wurtzite AlN co-doped with Mg (25% of cation sites) and V (12.5% of cation sites) (stress-free, single Al30Mg12V6N48 special quasirandom structure, collective polarization reversal through the hexagonal-BN-like intermediate) was studied in HSE06 on r2SCAN+rVV10 geometries, where its calculated band gap (at the transition state) equals 1.6 eV. the polar Pca2₁ phase of Hf0.75Zr0.25O2 with 6.25 cat.% Sr and compensating vacancies on 3.12% of O sites (at zero stress, one Hf23Zr7Sr2O62 SQS realization, spatially uniform switching, roles of polar and spacer layers exchanged) was studied in HSE06 on r2SCAN+rVV10 geometries (remark: the band's highest image may be no saddle), where its calculated band gap (at the transition state) equals 5.3 eV. Within HSE06 on r2SCAN+rVV10 geometries, Lu:ZrO2 in the antipolar Pbca phase, 6.25 cation% Lu, with compensating V_O on 1.56% of O sites (+2% biaxial strain relative to the polar phase's (001) plane, lowest-energy orientation for this phase, one Zr30Lu2O63 SQS cell) (remark: not checked against measurements) is found to have a calculated band gap (counting any defect levels) of 5.0 eV. the polar Pca2₁ phase of HfO2 with 12.5 cat.% Cr and compensating vacancies on 3.12% of O sites (cell relaxed to zero stress, single Hf28Cr4O62 SQS, all units switched together through Pbcm, oxygen penetrating the cation planes) was studied in HSE06 on r2SCAN+rVV10 geometries (remark: includes an atom's hop to another site), where its calculated band gap (at the transition state) equals 3.8 eV. zinc blende ZnS with Cd on 50% of the cation sites (stress-free, one quasi-random Zn24Cd24S48 cell) was studied in r2SCAN+rVV10 (remark: the same calculation in HSE06 missed its lab check), where its calculated band gap (counting any defect levels) equals 2.0 eV. Within HSE06 on r2SCAN+rVV10 geometries, planar-constrained hexagonal h-AlN with 16.7% of the cations replaced by Mg and 16.7% by Ge (fully relaxed, single Al32Mg8Ge8N48 SQS) (remark: this method missed its lab check) is found to have a calculated band gap (counting any defect levels) of 3.0 eV. titanium-doped Hf0.5Zr0.5O2 in the polar Pca2_1 phase, Ti on 12.5% of cation sites ((111) film, +2% biaxial strain, Hf14Zr14Ti4O64 SQS cell, homogeneous polarization switching via the tetragonal phase) was studied in HSE06 on r2SCAN+rVV10 geometries, where its calculated band gap (at the transition state) equals 4.7 eV. Within optB86b-vdW, a bilayer of GaSe-type Ga2SeTe (Se-Ga-Ga-Te from the bottom) on SnSe2 in AbC AbbA stacking (sites lettered from the bottom, anions in capitals, strained to a common lattice) (remark: not checked against measurements; rough, as the gap is nearly or fully closed) is found to have a calculated band gap of 0.1 eV. perovskite SrTiO3 with 1 Sr replaced by Ca and 1 Ti by Hf in a supercell of 8 formula units (space group P1, single quasi-random configuration, relaxed stress-free cell) was studied in DD-PBE0 on r2SCAN+rVV10 geometries (remark: not checked against measurements), where its calculated band gap equals 3.8 eV. tetragonal P42/nmc HfO2 with Sc substituting 6.25% of the cation sites and H substituting 3.12% of the anion sites (fully relaxed, single Hf30Sc2O62H2 SQS) was studied in r2SCAN+rVV10 (remark: not checked against measurements), where its calculated band gap (counting any defect levels) equals 5.0 eV. arsenic-substituted Al0.67Sc0.33N in the layered hexagonal structure held planar, with 4.17% of anion sites occupied by As (fully relaxed, single Al32Sc16N46As2 SQS) was studied in DFT-LDA (remark: the same calculation in HSE06 missed its lab check), where its calculated band gap (counting any defect levels) equals 1.1 eV. Within HSE06 on r2SCAN+rVV10 geometries, ferroelectric orthorhombic (Pca2_1) ZrO2 with 3.12% uncompensated oxygen vacancies (per O site) ((111) film at -2% biaxial strain, Zr32O62 cell, lowest unconstrained path found for polarization reversal in 32 formula units) is found to have a calculated band gap (at the transition state) of 2.2 eV.